Simulation summary

formula & system & theory & remark & quadrupole coupling C_Q of ¹⁷O [MHz] \\
\hline
amorphous InGaZnO$_4$ generated with a cooling rate of 270 K/ps & O atom (bonded to 3 In and 1 Zn; 3.61 Å from the defect) at interstitial H (charge +1; as a hydroxyl; nearest metals Zn at 2.5 Å, Ga at 2.6 Å, In at 2.6 Å, Zn at 2.9 Å and In at 3.1 Å) & HSE06 on r²SCAN geometries & such values missed their lab check; a learned potential made the glass & 1.43 \\